rev-vdW-DF2 gives a sheet of orthorhombic Ge1 Se1 Sn1 Te1 (space group Pmc2$_1$) (number of layers: 3) a calculated bandgap energy of 0.69 eV. LDA+U gives baddeleyite-type TiO$_2$ (space group P2$_1$/c) a calculated bandgap energy of 2.49 eV. In experiments on TiO2 (phase not stated), the band gap is 3.2 eV (bulk). PBE0@PBE gives a sheet of LiSbO2 (space group P4mm) (3 layers) a calculated bandgap energy of 3.07 eV. LDA gives orthorhombic In2 Te3 (space group Imm2) (remark: doubtful: the gap is so narrow that the bands may be crossed or inverted) a calculated bandgap energy of 0.08 eV. Experimentally, In2 Te3 (α, F-43m) has a band gap of 1.2 eV (0 K).